Calculations on the aqueous cleavage of the Si-N bond of Si(OH)2F-NHSiH3 (a cluster model of silicon nitride) by H3PO4 (3 further explicit waters, etchant at 1 mol/L, associative path) with ωB97M-V/C-PCM//B3LYP-D4 (remark: this method missed its lab check; the change with temperature is unreliable; ωB97M-V's Si-N barriers are far below those from measured etch rates) yield a log10 of the Eyring rate constant per bond (s⁻¹) at 80 °C and 1 M etchant of 5.9 and a log10 of the Eyring rate constant per bond (s⁻¹) at 160 °C and 1 M etchant of 5.0.